DFT results

HSE06 gives the (001) surface of GdBiO4 (P21/c) (3.9 Å film) a highest spin magnetic moment among all atomic sites of 6.912 μ_B.
r²SCAN+rVV10 gives NbNi$_{3}$Se$_{4}$ (P$\bar{4}$3m) a highest spin magnetic moment among all atomic sites of 0.801 μ_B.